Computed values

Calculations on Ru2Co11NiZn2 in I4/mmm, #139 with MACE-MPA-0 (machine-learned potential) yield a heat of formation of 0.09 eV per atom.

Calculations on ordered AgAlS0.5Se1.5(100) surface in C2, #5 (film thickness 5.4 Å) with rVV10 (remark: doubtful: it includes the strain energy of another functional's geometry) yield a surface formation energy of 0.90 J/m^2.

Calculations on ScGe(001) surface in Pnma, #62 (film thickness 5.4 Å) with DFT-r2SCAN yield an average nearest-neighbor distance of 2.647 Å, a slab thickness d between the centres of the outermost atoms of 4.262 Å and a minimum distance between any two atoms of 2.603 Å.

Calculations on SrMg2PtSi in I4mm, #107 with PET-OMat-S (machine-learned potential) (remark: without LO-TO splitting) yield a highest optical phonon frequency at Γ of 316 1/cm.

Calculations on VMnGa in I4mm with DFT-r2SCAN (remark: without LO-TO splitting) yield a highest optical phonon frequency at Γ of 360 1/cm.

With PET-MAD-S 1.6 (machine-learned potential), we obtain for a neutral Ge-on-Sn antisite defect (GeSn) (site 2 of 4) in Sn2Ge5 in P1, #1 (28-atom cell, Sn-rich growth conditions) a formation enthalpy of -0.10 eV.

With HSE12, we obtain for the (11-20) surface of Zr2O in P-3m1 (6.5 Å film) an electronic density of states near the Fermi level (within about 0.2 eV) of 0.419 states/eV per atom.

Calculations on a Zr-on-Sc substitution (ZrSc) in C14 Laves phase ScTc2 in P63/mmc, #194 (site fraction 1/12) with DFT (LDA) (remark: doubtful: it includes the strain energy of another functional's geometry) yield a ΔE_sub of -0.11 eV.

With MACE-MPA-0+D3(BJ) (machine-learned potential), we obtain for Sr2PbSnO6 in P21/c, #14 a bulk modulus K of 131 GPa.

With PET-OMat-S (machine-learned potential), we obtain for NbCo2(10-10) surface in P63/mmc, #194 (film thickness 8.2 Å) a surface formation energy of 2.48 J/m^2.

With sX-LDA, we obtain for Cd2HgTe3(010) surface in Pmn21, #31 (film thickness 13.8 Å) a theoretical bandgap energy of 1.49 eV.

With MACE-MPA-0 (machine-learned potential), we obtain for LaCuS2(11-20) surface in P3m1, #156 (film thickness 12.1 Å) a surface formation energy of 0.48 J/m^2.

With optPBE-vdW, we obtain for MgCd2S3 in Cmc21, #36 (remark: doubtful: it includes the strain energy of another functional's geometry) a heat of formation of -1.03 eV per atom.

Calculations on BaAl2Ge2(101) surface in I4/mmm, #139 (film thickness 16.1 Å) with DFT-HSE06 yield a theoretical bandgap energy of 0.00 eV.

With DFT (LDA), we obtain for a neutral Te-on-Cd antisite defect (TeCd) (site 3 of 5) in ordered CdS0.2Te0.8 in Cm, #8 (30-site supercell, all Δμ = 0 relative to the elemental phases) (remark: doubtful: it includes the strain energy of another functional's geometry) a formation enthalpy of 1.71 eV.

With DFT-PBEsol, we obtain for Ti5In2Sn(100) surface in I4/mmm, #139 (film thickness 8.3 Å) a work function φ of 4.22 eV.

Calculations on a neutral Ir-on-Hf antisite defect (IrHf) (site 1 of 2) in ordered HfIrCoIn0.5Ga0.5 in P-4m2, #115 (32 atoms/cell) with PBEsol+DMFT yield a highest long-lived on-site d-electron moment in the paramagnetic (PM) phase of 0.870 Bohr magnetons and a maximum equal-time d-shell moment of 1.573 Bohr magnetons.

Calculations on Y substituting for Sr in BaSrAg2Te2F2 in P4mm (1 in 4) with PET-OMat-S (machine-learned potential) yield a ΔE_sub of 0.78 eV.

Calculations on ordered CaBiO2I0.25Br0.5Cl0.25 in P1, #1 with DFT-PBEsol yield a volume per atom of 19.6 Å³/atom.

Calculations on BaLa2Co in R3m, #160 with vdW-DF-cx yield an electronic density of states near the Fermi level (within about 0.2 eV) of 0.945 states/eV per atom and an average band velocity magnitude at EF of 2.897 10⁵ m/s.

With mBEEF, we obtain for the (110) surface of HfZrCoNi in Amm2 (7.6 Å film) (remark: doubtful: it includes the strain energy of another functional's geometry) a surface formation energy of 1.86 J/m^2.

With SOGGA, we obtain for CaZrP2 in R3m an electronic density of states near the Fermi level (within about 0.2 eV) of 0.215 states/eV per atom and an average band velocity magnitude at EF of 5.069 10⁵ m/s.

Calculations on ordered InP0.5As0.5(010) surface in Pmn21, #31 (film thickness 17.0 Å) with rev-vdW-DF2 yield an E_vac − E_VBM of 5.00 eV.

With DFT-PBEsol, we obtain for the (110) surface of Ag4Cu in Pmmm (9.1 Å film) (remark: doubtful) an electronic density of states near the Fermi level (within about 0.2 eV) of 0.348 states/eV per atom.

Calculations on a Cd-on-Si substitution (CdSi) (site 2 of 4) in SiO2 in P1, #1 (site fraction 1/8) with rSCAN yield a net μ_spin per cell of 2 Bohr magnetons and a max. atomic spin moment ms of 0.629 Bohr magnetons.

With DFT-r2SCAN, we obtain for Ti5Ni3 in Im-3m, #229 an aggregate compressional wave velocity VP of 5.380 km/s, a S-wave velocity of the polycrystalline material of 1.847 km/s and an elastic Debye temperature θD of 259.4 K.

Calculations on an Al-on-Ge substitution (AlGe) in Ti2Co3Ge in P63/mmc, #194 (site fraction 1/6) with DFT-HSE06 (remark: doubtful: it includes the strain energy of another functional's geometry) yield a ΔE_sub of 0.39 eV.

With PET-MAD-S 1.6 (machine-learned potential), we obtain for Pt2CuAgBi4 in P2/m, #10 a volume per atom of 23.4 Å³/atom.

With r²SCAN+rVV10, we obtain for a neutral Fe-on-Ga antisite defect (FeGa) in Cr2FeGaN in P4/mmm, #123 (30-site supercell, all Δμ = 0 relative to the elemental phases) (remark: doubtful: the cells may differ in a second way, such as a distortion that only some of them made, so their differences needn't come from the stated change) a formation enthalpy of 0.71 eV.

With DFT-HSE06, we obtain for Y8C2BiSb3 in Amm2 an electronic density of states near the Fermi level (within about 0.4 eV) of 0.612 states/eV per atom.

With r²SCAN+D3(BJ), we obtain for a neutral Hf-site vacancy (VHf) (8-fold site) in ordered HfS0.5Te1.5 in C2/m, #12 (36-site supercell, all Δμ = 0 relative to the elemental phases) a formation enthalpy of 5.32 eV.

With DFT-HSE06, we obtain for CsMgTlTe2 in C2/m, #12 a theoretical bandgap energy of 2.09 eV.